Computed values

Compound, Symmetry, Theory, Remark, "Total Fermi surface area, summed over both spins [Å⁻²]", vF (Fermi-surface average) [×10⁵ m/s], Density of states at the Fermi level [states/(eV atom)]
Ir₃Li, "Imm2, no. 44", GGA-PBEsol, not checked against measurements, 40.0, 5.66, 0.697